Mg6CdHgZn4O12 (space group P1) was studied in DFT-PBEsol, where its energy of mixing from Mg3CdZn2O6 and Mg3HgZn2O6 in the P1 structure equals -0.423 meV/atom.